DFT results

(100) TiNiAl$_{2}$ surface [I4/mmm, tetragonal], 4.3 Å thin film by LDA => electronic DOS in a window of about ±0.2 eV centered on the Fermi energy 1.157 states/eV per atom
ordered SrZr$_{0.5}$Ti$_{0.5}$O$_{3}$ [I4/m, tetragonal], La$_\text{Sr}$, with 10% lanthanum by r2SCAN => unit-cell parameter a 5.650 Å, c-axis length 8.128 Å, mean dopant-site bond length (CN = 12) 2.798 Å, ΔV$_{atom}$/V$_{atom}$ 0.148 %
NbWSe$_{4}$ [Cm, monoclinic], two-dimensional (2D) nanosheet, 2L by rev-vdW-DF2 => electronic DOS in a window of about ±0.2 eV centered on the Fermi energy 0.542 states/eV per atom
FeCo2Si [Fm-3m], (110) surface, 3.9 Å film by PBEsol => mean nearest-neighbour distance 2.356 Å, film thickness measured between the outermost atomic centers 2.165 Å, shortest interatomic distance 2.353 Å
ZrTiAs2Br2 [P2/m], isolated sheet, 2L by LDA => work function φ 5.1 eV
calcite-type cobalt carbonate, neutral V$_\text{C}$, 30-atom host supercell by PBEsol (remark: not the ground state) => M$_{tot}$ per cell 15.92 μ_B, maximum local spin moment 2.328 μ_B
(11$\bar{2}$0) ordered In$_{0.5}$Al$_{0.5}$Sb surface [P3m1, trigonal], 6.7 Å thin film by MACE-MPA-0 (machine-learned potential) => E$_{surf}$ 0.4 J m-2
TiMoGe2 [P-6m2], (010) surface, 9.1 Å film by PBE => work function φ 4.0 eV
(11$\bar{2}$0) HfSiC$_{2}$ surface [R3m, rhombohedral], 6.6 Å thin film by PBEsol => E$_{vac}$ − E$_{VBM}$ 3.9 eV
(001) B1 zirconium carbide surface, 18.7 Å thin film by rVV10 => electronic DOS in a window of about ±0.2 eV centered on the Fermi energy 0.119 states/eV per atom
InGaAlAs3 [P3m1], (11-20) surface, 6.3 Å film by HSE06 => calculated minimum vertical band gap 1.278 eV
BiSbS3, sheet by HSEsol => electron affinity (EA) 5.0 eV
(110) zinc-blende indium nitride surface, 5.4 Å thin film by PBE => E$_{surf}$ 1.3 J m-2
Co$_{2}$NiSi$_{6}$ [P$\bar{3}$m1, trigonal] by PET-MAD-S 1.6 (machine-learned potential) => average volume per atom 13 Å³/atom
(010) ordered Hf$_{0.5}$Ti$_{0.5}$Si$_{2}$ surface [Amm2, orthorhombic], 7.2 Å thin film by r2SCAN => electronic DOS in a window of about ±0.2 eV centered on the Fermi energy 0.609 states/eV per atom
NiFe [R-3m], (10-10) surface, 4.3 Å film by LDA => electronic DOS in a window of about ±0.2 eV centered on the Fermi energy 1.142 states/eV per atom, spin polarisation near the Fermi level -70.25 %, maximum local spin moment 2.937 μ_B
Cd$_{2}$HgS$_{2}$Se [P3m1, trigonal], neutral V$_\text{S}$ (next to 4 Cd), 24-atom host supercell by PBE => mean outward displacement of first-shell atoms from the defect site -0.108 Å, maximum change in position of a host atom 0.721 Å
antimony triiodide, two-dimensional (2D) nanosheet by PBEsol => electron affinity (EA) 3.9 eV
MgCd5 [P-62m] by PBE => calculated energy gap 0.0 eV
alpha-potassium bifluoride, neutral H$_\text{i}$, 32-atom simulation cell, with respect to the elemental phases by MACE-MPA-0 (machine-learned potential) => formation energy 1.1 eV
boron nitride [P$\bar{6}$m2, hexagonal], two-dimensional (2D) nanosheet, 4L by rev-vdW-DF2 => direction-averaged hole mass m$_{h}$ (harmonic mean) 0.925 m_e
NbC [I4/mmm], Ta substituting for Nb, under +0.75% of biaxial strain in the (001) plane, 1 in 16 by PBE => electronic DOS in a window of about ±0.4 eV centered on the Fermi energy 0.375 states/eV per atom
Ti$_{4}$AlGeC$_{2}$ [P$\bar{6}$m2, hexagonal], neutral V$_\text{Al}$, 32-atom supercell, -1.2% in-plane biaxial strain, (0001)-oriented in the ordered crystal's frame by PBE => mean outward displacement of first-shell atoms from the defect site 0.001 Å, maximum change in position of a host atom 0.023 Å
3R-molybdenum disulfide, two-dimensional (2D) nanosheet, 2L by PBE+D3(BJ) (remark: doubtful) => electron affinity (EA) 4.2 eV; vs lab value: MoS2 (P63/mmc): electron affinity = 4 eV
HfNb8N9 [I41md], far pair by r2SCAN => binding energy E$_{b}$ of the defect pair (negative for attraction) 0.045 eV
zirconia [P4$_{2}$/nmc, tetragonal], Hf$_\text{Zr}$, 1 of 8 replaced by PET-OMat-S (machine-learned potential) => ΔE$_{sub}$ -0.3 eV
MgZnSSe [R3m], (11-20) surface, 10.0 Å film by PBEsol => mean nearest-neighbour distance 2.370 Å, film thickness measured between the outermost atomic centers 8.745 Å, shortest interatomic distance 2.239 Å
(100) PdCu$_{5}$ surface [C2/m, monoclinic], 19.0 Å thin film by PBEsol => calculated energy gap 0.0 eV
lithium bismuthate [R$\bar{3}$, rhombohedral] by PBE+D3(BJ) (remark: doubtful: it includes the strain energy of another functional's geometry) => formation energy -1.3 eV/atom
SrPt2 [Fd-3m], neutral Sr vacancy, 24-atom cell, Pt-rich by SevenNet-l3i5 (machine-learned potential) => formation energy -0.2 eV
TiNbC2 [P4/mmm], (110) surface, 6.6 Å film by PBE => electronic DOS in a window of about ±0.2 eV centered on the Fermi energy 0.234 states/eV per atom
ordered CdSe$_{0.5}$Te$_{0.5}$ [P3m1, trigonal], S$_\text{Se}$ (site 3 of 3), 1 of 9 replaced by r2SCAN => ΔE$_{sub}$ 0.0 eV